| formula | space group | system | method | remark | calculated band gap [eV] |
|---|---|---|---|---|---|
| Zn$_{2}$SnO$_{4}$ (zinc orthostannate) | I$\bar{4}$2m | - | DD-r2SCANH | - | 3.76 |
| BeCd$_{3}$TeS$_{3}$ | R3m | on the lattice of BeHg3TeS3 | GW (G₀W₀@r2SCAN) | - | 2.21 |
| Ta2V3Mo | R-3m | - | revTPSS | - | 0.00 |
| Ca-Ni-Cu compound CaNiCu$_{2}$ | R3m | - | DFT (PBEsol) | - | 0.00 |
| Mn-Fe compound Mn$_{2}$Fe$_{3}$ | Fmmm | at 12 GPa | hybrid DFT (HSE06) | doubtful: the cell isn't fully relaxed | 0.00 |
| ordered Sc$_{0.5}$In$_{0.5}$N | P4/nmm | -0.75% biaxial strain in the (001) plane | mTASK | - | 1.35 |
| ordered Sc$_{0.2}$In$_{0.6}$Ga$_{0.2}$N | R3m | -2.25% biaxial strain in the (0001) plane | hybrid DFT (HSE06) | - | 1.48 |
| Sr2Ni2In3Sn3 | C2 | - | hybrid DFT (HSE06) | - | 0.00 |
| AlSiCN | P3m1 | +3% biaxial strain in the (11-20) plane | DFT-LDA | - | 2.94 |
| aluminum germanide (Al$_{6}$Ge$_{5}$) | R$\bar{3}$c | - | hybrid DFT (HSE06) | - | 0.85 |
| ordered ZnSe$_{0.25}$Te$_{0.75}$ | R$\bar{3}$m | - | OFR2 | - | 0.00 |
| GaAl$_{2}$B$_{2}$Sb$_{5}$ | R3m | -1.5% uniaxial strain along [0001], other dimensions held | mBJ | - | 0.00 |